a lone Mo adatom on the Au-alloyed W(110) surface, with Au in 25% of top-layer sites was studied in RPBE (remark: the same calculation in r2SCAN+rVV10 missed its lab check on metal adatoms; the added element's arrangement is assumed), where its adsorption energy relative to the free atom (negative = bound) equals -4.977 eV.

self-trapped holes (a peroxide at charge +2) in amorphous In2O3 (on atoms within a few Å of an O site at the top of the valence band, originally bonded to In at 2.05 Å, In at 2.07 Å, In at 2.08 Å) was studied in HISS (remark: a learned potential made the glass; not checked against measurements, and a related check on crystals missed; one site in one model; includes a lasting rearrangement of the glass), where its transition level ε(2+/0) measured down from the CBM equals 1.63 eV and its transition level ε(2+/0) measured from the VBM equals 1.37 eV.